Simulation summary

At the CHGNet 0.3.0 (machine-learned potential) level, AlIn₂P₃ [P-3m1] shows a mean atomic volume of 19.9 Å3/atom.
According to rev-vdW-DF2, P substituting for Se (site 3 of 3) in NbWSe3Te [P3m1] (under -1% of biaxial strain in the (0001) plane, 1 in 12) has an energy of substitution of 1.05 eV.
According to vdW-DF2, the (100) surface plane of MoTaN [P4/nmm] (6.1 Å slab) has an electronic DOS in a window of about ±0.2 eV centered on the Fermi energy of 0.738 states/eV per atom.
At the PBEsol level, the (110) surface plane of LaO [Fm-3m] (9.0 Å slab) shows a surface energy σ of 1.49 J m-2.